Computed values

Si(100)(2×1)-H, one H atop each dimer atom, etch step (*Si)2(*SiH)GeH + H2O2(g) → (*Si)(*SiH)GeH(OH) + *Si(OH) (H2O2 breaking the Ge-Si back bond; Ge in place of the reacting Si atom), surface area of 1.18 nm² per cell; RPBE//r²SCAN+rVV10 (remark: not checked against measurements); initial-state adsorption energy E_ads (negative values indicate binding): 0.15 eV; ΔE_rxn (separated reactants → product): -2.61 eV
amorphous SiO2 slab with an areal density of 4.1 OH per nm², etch step (*O)3Si(OH) + HF(g) → (*O)3SiF + H2O(g) (HF replacing OH), 1.45 nm² cell, Si site starting with 1.59, 1.61, 1.64 and 1.65 Å bonds to O; rev-vdW-DF2//r²SCAN+rVV10 (remark: not checked against measurements; one patch of a glass that a learned potential made; one site of one small amorphous model; the surface is metastable, as it has a lower form); initial-state adsorption energy E_ads (negative values indicate binding): -0.70 eV; ΔE_rxn (separated reactants → separated products): -0.09 eV; minimum ΔE_rxn over the sites sampled (separated reactants → separated products): -0.25 eV; energy of the adsorbed product state with respect to the separated reactants: -0.73 eV; desorption energy of the volatile product: 0.64 eV